Computed values

| formula | space group | system | expt. | theory | remark | result |
|---|---|---|---|---|---|---|
| ordered In$_{0.25}$Ga$_{0.75}$P | #115 | - | - | PBEsol | - | computed band gap 1.3 eV |
| VMoN2 | P-6m2 | - | - | PBEsol | - | density 8.000 g/cm³; average nearest-neighbor distance 2.082 Å; a 2.827 Å; unit-cell edge length c 5.245 Å; mean distance between the vanadium site and the 6 closest atoms 2.070 Å |
| Hf$_2$TiTaO$_8$ | #10 | - | - | PBE | - | net spin moment 0.0 μB/atom |
| ordered In$_{0.5}$Al$_{0.5}$Se | #8 | +2% uniaxial strain along [100] | - | PBE+D3(BJ) | - | computed band gap 0.9 eV |
| LiTaO3 | P21/c | - | - | PBEsol | without LO-TO splitting | highest phonon wavenumber at q = 0 (without LO–TO splitting) 920 1/cm |
| SnPtS$_2$Se$_2$ | #12 | - | - | vdW-DF-C09 | - | E$_{form}$ -0.5 eV atom⁻¹ |
| Sc$_2$InGaO$_6$ | #187 | - | - | MACE-MPA-0 (machine-learned potential) | - | volume 12 Å^3/atom |
| ScAlO$_3$ | #12 | -0.75% biaxial strain in the (001) plane | unstrained ScAlO3 (perovskite, Pnma): density 4.28 g/cm³ | PBE | - | a 10.94 Å; b 3.002 Å; unit-cell edge length c 6.655 Å; density 3.771 g/cm³; average nearest-neighbor distance 1.925 Å; shortest Al–X distance (X in the first shell) 1.804 Å |
| RbZn$_2$BO$_3$Br$_2$ | #155 | - | - | PBE | - | electron effective mass 0.44 m_0 |
| RuCuAl$_2$ | #123 | - | - | PBEsol | without LO-TO splitting | highest phonon wavenumber at q = 0 (without LO–TO splitting) 412 1/cm |
| ε-MoO$_3$ | - | +0.8% uniaxial strain along [010] | - | r2SCAN+rVV10 | - | wavenumber of the lowest-lying optical phonon at the Brillouin zone centre (negative if imaginary) 100.3 1/cm |
| LaAu | #63 | -1% biaxial strain in the (001) plane | - | r2SCAN | - | mean density of states in a window of roughly ±0.2 eV centred on E$_F$ 0.664 states/eV per atom; mean carrier speed at the Fermi energy 4.800 10⁵ m/s; total energy per atom referenced to zero strain 1.363 meV per atom; mean in-plane stress σ$_∥$ (positive = tensile) -0.835 GPa |